Within DFT-HSE06, a neutral zinc monovacancy (VZn) (site 1 of 4) in monoclinic Hf3CuZn8 [Cm, No. 8] (36 atoms per supercell, pure elements as reference) (remark: doubtful: it includes the strain energy of another functional's geometry) is found to have a formation energy of 0.56 eV.
Within DFT-PBEsol, orthorhombic In2Ga3P3S3 [Pmm2, No. 25] is found to have a bulk modulus of 47 GPa.
monoclinic ordered In0.4Ga0.2Al0.4As [C2, No. 5] was studied in DFT-r2SCAN, where its volume equals 24.9 Å³ per atom.
the tetragonal Rb2NiCl5 (100) surface [I4mm, No. 107] (film thickness 14.1 Å) was studied in DFT-PBEsol, where its electron affinity equals 5.76 eV.